First-principles data

* Na3Ba3SbBi2 [P31m], neutral Bi interstitial, 27-atom cell: DFT (PBEsol) (remark: doubtful) calculated widest band gap in the vicinity of the Fermi level 0.292 eV
* tetragonal perovskite BaTiO<sub>3</sub>, S-on-O substitution (next to 1 Ti), with 16.7% sulfur: HSE06 hybrid DFT (remark: doubtful: the cell's symmetry or starting geometry may have kept it from a lower structure) calculated widest band gap in the vicinity of the Fermi level 1.361 eV, calculated E<sub>gap</sub> (HOMO-LUMO) 1.361 eV [expt.: undoped BaTiO3 (tetragonal, P4mm): band gap 3.2 eV]